First-principles data

r²SCAN run on Ti6Mn5Ga [Immm] finished: principal EFG component V_zz at the Ga site = 0.45 ×10²¹ V/m², electric field gradient asymmetry η at the gallium nucleus = 0.54, absolute value of eQV_zz/h at the gallium nucleus = 1.87 MHz, max. NQR freq. (Ga) = 0.978 MHz